RPBE ΔSCF on r²SCAN+rVV10 geometries predicts that an S atom (bonded to 3 O and C) of intact adsorbed MeSO3H on bare W(110) (coverage 0.88 per nm²) (remark: not checked against measurements; at best metastable, as a reacted form is lower) has a core-level S 2p3/2 binding-energy shift (relative to S bonded to 3 O and C in gaseous MeSO3H, after adding the adsorbate-free surface's work function) of -1.27 eV.